* BiInAu [#156], (11-20) face, slab thickness = 9.4 Å: PBEsol surface energy 0.60 J/m2